Computed values

crystal; symmetry; theory; remark; energy of formation [eV/atom]
CsBC; #187; RPA@r2SCAN; doubtful: it includes the strain energy of another functional's geometry; 0.66